Calculations on F6FeSbTl2 (P2_1/m, monoclinic) with r²SCAN+U+rVV10 yield a zz component of the Tl electric-field-gradient tensor in its principal axis system of 7.62 ×10²¹ V/m², an asymmetry parameter of the electric field gradient at Tl of 0.97, a zz component of the Fe electric-field-gradient tensor in its principal axis system of 15.1 ×10²¹ V/m², an asymmetry parameter of the electric field gradient at Fe of 0.13, a zz component of the Sb electric-field-gradient tensor in its principal axis system of -62.6 ×10²¹ V/m² and an asymmetry parameter of the electric field gradient at Sb of 0.05.